MgO in Fm-3m, Pd on Mg's site, charge +2, no free-carrier scattering, 1e20 defects/cm³ by r²SCAN + T-matrix and Boltzmann transport (remark: this method missed its lab check on dopants that give free carriers; the defect's scattering is probably a little low) => mean phonon-defect scattering rate (2 THz) 1.0 ns⁻¹, mean phonon-defect scattering rate (3 THz) 6.0 ns⁻¹, mean phonon-defect scattering rate (4 THz) 28 ns⁻¹, mean phonon-defect scattering rate (6 THz) 170 ns⁻¹, mean phonon-defect scattering rate (8 THz) 87 ns⁻¹, mean phonon-defect scattering rate (12 THz) 160 ns⁻¹